Simulation summary

We ran BEEF-vdW on In3La2Zn (Cm) and found that its density of states within about 0.2 eV of the Fermi level is 0.779 states/eV per atom.

We ran PBEsol on BaCdInPd (R3m) and found that its density of states within about 0.2 eV of the Fermi level is 0.631 states/eV per atom, its mean Fermi velocity is 4.397 10⁵ m/s, its shear modulus (Hill average) is 19.20 GPa, its Young's modulus (Hill average) is 50.45 GPa, its elastic constant C11 is 92.52 GPa and its elastic constant C12 is 53.17 GPa.